- BiSiTe3 (P-31m, #162), selenium at the tellurium position (SeTe): r2SCAN+rVV10 with HSE06 band edges (0/2-) transition level above the valence band 1.17 eV, (0/2-) transition level below the conduction band 0.01 eV
- monoclinic zirconium(IV) oxide, yttrium at the zirconium position (YZr): HSE (remark: the host may rearrange around Y_Zr(+1); shallow levels aren't counted) highest thermodynamically stable charge state 1 e
- (0 0 1) AgIn2AsTe2 surface (I-4m2, #119), top layer a half layer of Ag, then Te, from the bulk band edges: HSE EA 4.55 eV
- Sr2CaO3 (P-3m1, #164), oxygen interstitial (O(i)): r2SCAN with HSE06 band edges E_ZPL (hole capture, initial charge -2) 2.78 eV, structural relaxation energy after a defect of charge -2 captures a hole 1.27 eV, mean phonon energy ħω for hole capture at q = -2 38 meV, lower limit of the Huang-Rhys parameter for hole capture at q = -2 33.7, classical nonradiative hole-trapping barrier (defect charge -2 before capture) 0.45 eV, luminescence band maximum for radiative capture of a hole by the defect with charge -2 1.51 eV
- (0 2 1) V2Al5Ge5 surface (Cmcm, #63), top layer a half layer of Ge, then Al and Al and, on the other side, top layer a half layer of Ge, then Al: r²SCAN average surface formation energy 1.06 J m-2, mean direction-averaged surface stress (tensile positive) 1.9 N/m
- hexagonal boron nitride, aluminum at the boron position (AlB): r²SCAN (remark: some electrons of Al_B(-2) may be the host's own) metastable (-/2-) double acceptor level above the valence band 4.61 eV
- BiInTeS2 (P21/m), Pb on Bi's site: r2SCAN+rVV10 with HSE06 band edges (3+/-) transition level above the valence band 0.56 eV, (3+/-) transition level below the conduction band 1.05 eV
- Sr2ZnP2 (Cmc21), Zn on P's site, site 4a at 0 0.17 0.72: r2SCAN+rVV10 with HSE06 band edges (remark: further charges may be stable) (-/2-) double acceptor level above the valence band 1.46 eV, (-/2-) double acceptor level below the conduction band 0.08 eV
- Ti3Ni4P4 (Pm), (001) surface, ending in Ti over P, Ni, Ni, P, Ti and Ti: r²SCAN vacuum work function 3.70 eV
- MnHCl4 (C2/c, #15): r2SCAN+U+rVV10 overall nucleus-to-nucleus thickness of the 2D sheet 5.26 Å, interlayer distance in the bulk crystal 8.57 Å, nearest atom-pair distance across the interlayer gap 3.55 Å
- uranyl dichloride (Pnma, #62), uranium interstitial (U(i)): r2SCAN with HSE06 band edges (remark: further charges may be stable) (4+/3+) transition level above the valence band 0.51 eV, (4+/3+) transition level below the conduction band 2.92 eV, (3+/2+) triple donor level above the valence band 1.05 eV, (3+/2+) triple donor level below the conduction band 2.38 eV, (2+/+) double donor level above the valence band 1.82 eV, (2+/+) double donor level below the conduction band 1.61 eV
- (0 1 0) Ca5Zn4 surface (C2/m, #12), top layer Ca5Zn4, then Ca5Zn4: r²SCAN surface energy 0.70 J m-2